At the hybrid DFT (HSE06) level, Ru on Si's site in 4H-SiC in P63mc (4H polytype, charge +1, spin 1/2, on the hexagonal site of Si, about C1 symmetry, nucleus: Si with 4 C at 1.87 to 1.91 Å, 3.11 Å from the atom with the most spin) (remark: sensitive to the k-mesh; rough, as it's sensitive to the k-mesh; the isotropic part lacks core polarization) shows an isotropic ²⁹Si hyperfine coupling a of -16.9 MHz and an axial ²⁹Si hyperfine coupling b (A∥ = a + 2b) of -2.40 MHz.